Simulation summary

Within rev-vdW-DF2//r²SCAN+rVV10, the reaction [CHO2]* + Mo(CO)6 → [CHO2]Mo(CO)5* + CO at a full inhibitor layer of HCOOH (bound by HCOOH + OH* → CHO2* + H2O; 4.1 per nm²), less one molecule per cell, on amorphous SiO₂ with 4.1 OH per 100 Å² of surface (surface cell area 1.45 nm²) (remark: not checked against measurements; from a constrained structure, not a true saddle; one patch of a glass that a learned potential made; the slab has a lower form) is found to have a transition-state energy (relative to the separated reactants) of 0.84 eV and an activation barrier (from the adsorbed state) of 1.43 eV.